Calculated properties

## trigonal Au2Ag in No. 164, (11-20) facet, t_film = 7.2 Å
PBEsol results
mean distance to the nearest neighbour: 2.781 Å
distance between the film's outermost nuclei: 5.674 Å
shortest distance between two atoms: 2.762 Å

## orthorhombic FeNiB2 in No. 38, (110) facet, t_film = 6.2 Å
PBEsol results
mean distance to the nearest neighbour: 1.908 Å
distance between the film's outermost nuclei: 5.005 Å
shortest distance between two atoms: 1.768 Å

## orthorhombic ordered Hf0.5Ti0.5Si2 in No. 22, (110) facet, t_film = 6.3 Å
PBEsol results
mean distance to the nearest neighbour: 2.482 Å
distance between the film's outermost nuclei: 5.608 Å
shortest distance between two atoms: 2.415 Å

## orthorhombic Ni3Sn in No. 59, (100) facet, t_film = 4.3 Å
PBE results
mean distance to the nearest neighbour: 2.524 Å
distance between the film's outermost nuclei: 2.633 Å
shortest distance between two atoms: 2.470 Å

## monoclinic ordered Hf0.8Ti0.2C in No. 12, (100) facet, t_film = 18.6 Å
PBEsol results
mean distance to the nearest neighbour: 2.198 Å
distance between the film's outermost nuclei: 17.39 Å
shortest distance between two atoms: 1.985 Å

## orthorhombic WMo2 in No. 69, (001) facet, t_film = 13.4 Å
PBE results
mean distance to the nearest neighbour: 2.691 Å
distance between the film's outermost nuclei: 11.03 Å
shortest distance between two atoms: 2.666 Å

## Ti5CN4 in Immm, (010) surface, 6.4 Å film
PBE results
mean distance to the nearest neighbour: 2.067 Å
distance between the film's outermost nuclei: 4.395 Å
shortest distance between two atoms: 1.990 Å

## orthorhombic HfWO4 in No. 65, (010) facet, t_film = 3.5 Å
PBEsol results
mean distance to the nearest neighbour: 1.985 Å
distance between the film's outermost nuclei: 2.449 Å
shortest distance between two atoms: 1.946 Å

## hexagonal Ba2ScCAs in No. 187, (11-20) facet, t_film = 4.2 Å
PBE results
mean distance to the nearest neighbour: 2.664 Å
distance between the film's outermost nuclei: 2.756 Å
shortest distance between two atoms: 2.120 Å

## orthorhombic Co3Pd in No. 44, (100) facet, t_film = 7.7 Å
PBEsol results
mean distance to the nearest neighbour: 2.383 Å
distance between the film's outermost nuclei: 6.813 Å
shortest distance between two atoms: 2.315 Å

## trigonal Hg3Zn2CdS3Se3 in No. 157, (10-10) facet, t_film = 6.2 Å
r2SCAN results
mean distance to the nearest neighbour: 2.388 Å
distance between the film's outermost nuclei: 4.619 Å
shortest distance between two atoms: 2.247 Å

## tetragonal TiBrCl in No. 129, (100) facet, t_film = 9.2 Å
PBE results
mean distance to the nearest neighbour: 2.619 Å
distance between the film's outermost nuclei: 7.744 Å
shortest distance between two atoms: 2.520 Å